First-principles data

At the r²SCAN with spin–orbit coupling + Boltzmann transport with a constant relaxation time level, TiP-type AsZr (relaxed using the r2SCAN functional) (remark: the same calculation in r2SCAN missed its lab check on Hall coefficients for a constant mean free path) shows an ordinary low-field Hall coefficient RH for B ∥ a at 295 K (negative for electrons) of -17.3 ×10⁻¹⁰ m³/C, an ordinary Hall resistivity per unit field ρH/B at 295 K for weak B along c (negative for electron-like conduction) of -5.58 ×10⁻¹⁰ m³/C and a direction-averaged ordinary low-field Hall coefficient RH at 295 K (negative for electrons) of -13.4 ×10⁻¹⁰ m³/C. According to LAK + Boltzmann transport with a constant relaxation time, hexagonal InS₂Ta in P6₃/mmc (relaxed using the r2SCAN functional) (remark: the same calculation in r2SCAN missed its lab check on Hall coefficients for a constant mean free path; without dispersion, so weakly bound layers or chains may lie too far apart; so anisotropic that a polycrystal's value can lie far from the mean) has an ordinary low-field Hall coefficient RH for B ∥ a at 295 K (negative for electrons) of 0.731 ×10⁻¹⁰ m³/C, an ordinary Hall resistivity per unit field ρH/B at 295 K for weak B along c (negative for electron-like conduction) of -1.83 ×10⁻¹⁰ m³/C and a direction-averaged ordinary low-field Hall coefficient RH at 295 K (negative for electrons) of -0.122 ×10⁻¹⁰ m³/C. According to r²SCAN + Boltzmann transport with a constant relaxation time, Cs4Au7Sn2 in R-3m (r2SCAN structure) (remark: this method missed its lab check on Hall coefficients for a constant mean free path; a component's sign depends on the scattering that is assumed) has an ordinary low-field Hall coefficient RH for B ∥ a at 295 K (negative for electrons) of -1.14 ×10⁻¹⁰ m³/C, an ordinary Hall resistivity per unit field ρH/B at 295 K for weak B along c (negative for electron-like conduction) of -28.5 ×10⁻¹⁰ m³/C and a direction-averaged ordinary low-field Hall coefficient RH at 295 K (negative for electrons) of -10.3 ×10⁻¹⁰ m³/C. At the LAK + Boltzmann transport with a constant mean free path level, tetragonal CdGe₂Y₂ in P4/mbm (relaxed using the r2SCAN functional) (remark: the same calculation in r2SCAN missed its lab check; a component's sign depends on the scattering that is assumed) shows an ordinary low-field Hall coefficient RH for B ∥ a at 295 K (negative for electrons) of -2.96 ×10⁻¹⁰ m³/C, an ordinary Hall resistivity per unit field ρH/B at 295 K for weak B along c (negative for electron-like conduction) of 21.1 ×10⁻¹⁰ m³/C and a direction-averaged ordinary low-field Hall coefficient RH at 295 K (negative for electrons) of 5.04 ×10⁻¹⁰ m³/C. At the LAK + Boltzmann transport with a constant relaxation time level, hexagonal Sc₅Sn₃ in P6₃/mcm (relaxed using the r2SCAN functional) (remark: the same calculation in r2SCAN missed its lab check on Hall coefficients for a constant mean free path; a component's sign depends on the scattering that is assumed) shows an ordinary low-field Hall coefficient RH for B ∥ a at 295 K (negative for electrons) of -7.38 ×10⁻¹⁰ m³/C, an ordinary Hall resistivity per unit field ρH/B at 295 K for weak B along c (negative for electron-like conduction) of -0.682 ×10⁻¹⁰ m³/C and a direction-averaged ordinary low-field Hall coefficient RH at 295 K (negative for electrons) of -5.15 ×10⁻¹⁰ m³/C. According to LAK + Boltzmann transport with a constant relaxation time, MnP-type AsRh (r²SCAN geometry, b < a < c setting) (remark: the same calculation in r2SCAN missed its lab check on Hall coefficients for a constant mean free path; the mean Hall coefficient's sign depends on the scattering that is assumed) has an ordinary low-field Hall coefficient RH for B ∥ a at 295 K (negative for electrons) of 2.28 ×10⁻¹⁰ m³/C, a normal Hall coefficient at 295 K (low field along b, negative for n-type conduction) of -0.683 ×10⁻¹⁰ m³/C, an ordinary Hall resistivity per unit field ρH/B at 295 K for weak B along c (negative for electron-like conduction) of 10.0 ×10⁻¹⁰ m³/C and a direction-averaged ordinary low-field Hall coefficient RH at 295 K (negative for electrons) of 3.88 ×10⁻¹⁰ m³/C. At the r²SCAN + Boltzmann transport with a constant relaxation time level, tetragonal Cu₂Se₂Tl in I4/mmm (relaxed using the r2SCAN functional) (remark: this method missed its lab check on Hall coefficients for a constant mean free path; so anisotropic that a polycrystal's value can lie far from the mean) shows an ordinary low-field Hall coefficient RH for B ∥ a at 295 K (negative for electrons) of 0.410 ×10⁻¹⁰ m³/C, an ordinary Hall resistivity per unit field ρH/B at 295 K for weak B along c (negative for electron-like conduction) of 1.83 ×10⁻¹⁰ m³/C and a direction-averaged ordinary low-field Hall coefficient RH at 295 K (negative for electrons) of 0.884 ×10⁻¹⁰ m³/C. According to PBEsol + Boltzmann transport with a constant relaxation time, tetragonal AsPd₃ in I4̄ (relaxed using the r2SCAN functional) (remark: the same calculation in r2SCAN missed its lab check on Hall coefficients for a constant mean free path; the mean Hall coefficient's sign depends on the scattering that is assumed; so anisotropic that a polycrystal's value can lie far from the mean) has an ordinary low-field Hall coefficient RH for B ∥ a at 295 K (negative for electrons) of 0.373 ×10⁻¹⁰ m³/C, an ordinary Hall resistivity per unit field ρH/B at 295 K for weak B along c (negative for electron-like conduction) of 9.47 ×10⁻¹⁰ m³/C and a direction-averaged ordinary low-field Hall coefficient RH at 295 K (negative for electrons) of 3.41 ×10⁻¹⁰ m³/C.